| Compound | Symmetry | Case | Functional | Remark | Result |
|---|---|---|---|---|---|
| cubic LiBr(100)/tetragonal BaO2(001) junction | - | - | r2SCAN+rVV10 with HSE06 band edges | - | band offset VBM(LiBr) − VBM(BaO2) 0.284 eV; band offset CBM(LiBr) − CBM(BaO2) 2.56 eV |
| fcc Al(100) on monoclinic La2Si2O7(100) | - | - | r2SCAN+rVV10 | - | shortest interatomic distance across the interface 1.79 Å; interfacial dipole energy 1.09 eV |
| rock-salt NdSb(100) on cubic KCl(100) | - | - | r2SCAN+rVV10 | this method failed a lab check: work of separation | ideal work of separation (W_sep) 0.608 J/m² |
| hexagonal Ti(10-10) on zircon-type ZrSiO4(110) | - | - | r2SCAN+rVV10 | this method failed a lab check: work of separation | ideal work of separation (W_sep) 2.59 J/m² |
| 1L-GeS/TaS2 interface | - | - | r2SCAN+rVV10 | - | rigid work of separation 0.376 J/m²; interface distance d 2.97 Å; WF of the contact 6.10 eV; VL shift on addition of the two-dimensional layer -0.725 eV |
| GaN–a-Ta0.7La0.3O2.2 interface | - | - | r2SCAN with hybrid band edges | a learned potential made the glass; this method failed a lab check: barrier for electrons | ΔEc (Ta0.7La0.3O2.2 relative to GaN) 1.59 eV |
| Hf2 N3 Ta4 | P4_2/mnm, tetragonal | (102) surface | r²SCAN | - | surface energy σ 2.48 J/m² |
| tetragonal MoO2(100) on orthorhombic AlGaN2(100) [wurtzite (11-20)], lattice match 2 | - | - | r2SCAN+rVV10 | - | shortest interatomic distance across the interface 1.75 Å; interfacial dipole energy 1.70 eV |
| InxGa1−xAs (x = 0.5)/In0.25Al0.75As0.875Sb0.125 on a (001) In0.375Ga0.625As substrate | - | - | HSE06 + SOC | - | band offset CBM(In0.25Al0.75As0.875Sb0.125) − CBM(In0.5Ga0.5As) 0.780 eV; band offset VBM(In0.5Ga0.5As) − VBM(In0.25Al0.75As0.875Sb0.125) 0.253 eV; calculated energy gap of In0.5Ga0.5As 0.708 eV; calculated energy gap of In0.25Al0.75As0.875Sb0.125 1.74 eV |
| Al1 La1 O6 Sc1 Y1 | P4_2, tetragonal | - | r²SCAN | - | shear elastic modulus 97 GPa; Young's modulus E 247 GPa |
| Fm-3m Ac(111) on F-43m BAs(111)B | - | - | r2SCAN+rVV10 | - | shortest interatomic distance across the interface 3.21 Å |
| orthorhombic Ag2BaSnSe4(001)/c-BN(110) junction | - | - | r2SCAN+rVV10 with HSE06 band edges | - | band offset VBM(Ag2BaSnSe4) − VBM(BN) 2.22 eV; band offset CBM(Ag2BaSnSe4) − CBM(BN) -2.70 eV |